DFT results

Calculations on the reaction O-Sn(iPr)(NMe2)2* + H2O → O-Sn(iPr)(NMe2)(OH)* + HNMe2 (co-reactant's ligand exchange; following O-H* + Sn(iPr)(NMe2)3 → O-Sn(iPr)(NMe2)2* + HNMe2; the grafted Sn is bonded to one O of the surface) on hydroxylated rutile SnO2(110) with 4.7 on-top OH and 4.7 bridging OH per square nanometre (periodic surface cell, 1.29 nm²) with r²SCAN+rVV10 (remark: sensitive to the slab's thickness) yield a H-N distance at the transition state (a bond that the reaction forms) of 1.31 Å, a Sn-O distance at the transition state (a bond that the reaction forms) of 2.38 Å, a O-H distance at the transition state (a bond that the reaction breaks) of 1.20 Å, a Sn-N distance at the transition state (a bond that the reaction breaks) of 2.15 Å and a lower bound on the transition state's imaginary frequency of 849 cm-1.